Simulation summary

Task: estimate the r2SCAN+DMFT at 600 K with J = 0.9 eV and a fixed double counting, paramagnetic result for C14 Mn₂Nb (j: 0.9, double counting: fixed, bands: r2scan, kelvin: 600).
Answer: theoretical paramagnetic-phase band gap from dynamical mean-field theory 0.0 eV, largest dynamically screened local magnetic moment along a single axis in the paramagnetic phase (DMFT) 1.59 μB and maximum DMFT instantaneous local moment √⟨m_z²⟩ 2.62 μB

Q: What does PBEsol give for Sc8Fe3Ru4 (space group Pm-3m)?
A: The volume is 16.4 Å³/atom.